Simulation summary

Compound  Symmetry  Functional  Total magnetic moment per atom [Bohr magnetons per atom]
Gd2W2O9  Pbcn  r2SCAN  0.00